Cu1 Ir1 Mg2 (P4/mmm, #123)
functional: r²SCAN
absolute value of the nuclear quadrupole coupling constant of iridium: 314 MHz
maximum iridium nuclear quadrupole resonance (NQR) frequency: 157 MHz